Task: estimate the transition-state theory on r2SCAN+rVV10 result for H2 adsorbed on TiN(111), with a full layer of O in the places of the next N, and H on one O in three, carrying the product of O-H* + Ru(EtCp)2 → O-Ru(EtCp)* + EtCpH (0.93 nm² cell, gas at 10 Pa) (remark: not checked against measurements; the precursor's own reaction is doubtful; the reference surface relaxed to a lower form).
Answer: log10 of the equilibrium fractional coverage by the intact molecule, ignoring reactions (250 °C) -7.3

Task: estimate the transition-state theory on rev-vdW-DF2//r2SCAN+rVV10 result for the reaction N-H* + HfCl4 → N-HfCl3* + HCl at a full inhibitor layer of butanethiol (bound by BuSH + NH2* → C4H9S* + NH3; 3.8 per nm²), less one molecule per cell, on aminated monoclinic HfO2(001), with 3.8 bridging NH2 and 3.8 bridging OH per nm² (1.06 nm² cell, gas at 10 Pa) (remark: not checked against measurements; an unconfirmed saddle; the slab has a lower form; with estimated vibrations).
Answer: log10 of the net rate per site in s⁻¹, ignoring competing reactions (150 °C) -11.9, log10 of the net rate per site in s⁻¹, ignoring competing reactions (250 °C) -7.1 and log10 of the net rate per site in s⁻¹, ignoring competing reactions (350 °C) -4.1

Q: What does transition-state theory on r2SCAN+rVV10 give for the reaction HfCp(NMe2)3 → Hf(C5H5)(NMe2)2* + NMe2* (HfCp(NMe2)3 = (cyclopentadienyl)tris(dimethylamido)hafnium) at a full inhibitor layer of hexanethiol (bound by HexSH → C6H13S* + ½ H2; 6.1 per nm²) on bare W(110) (1.48 nm² cell, gas at 10 Pa) (remark: not checked against measurements; a structure isn't fully relaxed; a surface atom is drawn up, over an unknown barrier; from a constrained structure, not a true saddle; with estimated vibrations)?
A: The log10 of the rate constant of the reaction from the adsorbed state in s⁻¹ (250 °C) is -97.7.

Q: What does transition-state theory on optB88-vdW//r2SCAN+rVV10 give for the reaction Ru(tmm)(CO)3 → Ru(tmm)(CO)2* + CO (Ru(tmm)(CO)3 = tricarbonyl(trimethylenemethane)ruthenium) at a full inhibitor layer of (dimethylamino)trimethylsilane (bound by SiMe3(NMe2) → SiC3H9* + C2H6N*; 0.7 per nm²) on amorphous SiO2 dried to 1.4 free OH per nm², with strained Si atoms exposed (1.45 nm² cell, gas at 10 Pa) (remark: not checked against measurements; one patch of a glass that a learned potential made; the slab has a lower form; with estimated vibrations)?
A: The log10 of the rate constant of the reaction from the adsorbed state in s⁻¹ (250 °C) is -1.4.

Task: estimate the optB88-vdW//r2SCAN+rVV10 result for dimethylbis(methylcyclopentadienyl)hafnium adsorbed on a full inhibitor layer of butanethiol (bound by BuSH → C4H9S* + ½ H2; 5.7 per nm²), less one molecule per cell, on clean (0001) facet of Ru (1.57 nm² cell) (remark: not checked against measurements).
Answer: molecular adsorption energy (negative if bound) -0.95 eV

Task: estimate the HSE06-D3(BJ)//r2SCAN+rVV10 result for MoCl5 adsorbed on a full inhibitor layer of trimethoxy(propyl)silane (bound by Si(nPr)(OMe)3 + H* → SiC5H13O2* + CH4O; 1.6 per nm²), less one molecule per cell, on a-Ta2O5 slab with 4.7 surface OH per nm² (1.27 nm² cell) (remark: not checked against measurements; one patch of a glass that a learned potential made; the slab has a lower form).
Answer: molecular adsorption energy (negative if bound) -1.54 eV

Task: estimate the r2SCAN+rVV10 result for the reaction Si-H* + MoCl5 → Si-MoCl4* + HCl on H-passivated Si(110) with a single H bonded to every outermost Si atom (1.25 nm² cell) (remark: not checked against measurements).
Answer: reaction energy (from the separated reactants to the adsorbed products) 0.54 eV, reaction energy (from the separated reactants to the separated products) 0.73 eV, reaction energy (from the separated reactants to the separated products, with the surface annealed) 0.44 eV and desorption energy of the gaseous product 0.19 eV

Task: estimate the HSE06-D3(BJ)//r2SCAN+rVV10 result for the reaction Ru(tmm)(CO)3 → Ru(tmm)(CO)2* + CO (Ru(tmm)(CO)3 = tricarbonyl(trimethylenemethane)ruthenium) at a full inhibitor layer of (dimethylamino)trimethylsilane (bound by SiMe3(NMe2) + H* → SiC3H9* + C2H7N; 2.8 per nm²) on wurtzite CoO(0001) with 5.7 bridging OH per nm² (a model of native cobalt oxide) (1.40 nm² cell) (remark: not checked against measurements; from a constrained structure, not a true saddle).
Answer: transition-state energy (relative to the separated reactants) 4.12 eV, activation barrier (from the adsorbed state) 4.53 eV and shift of the transition-state energy by the inhibitor (inhibited less uninhibited surface, each at its best site) 2.93 eV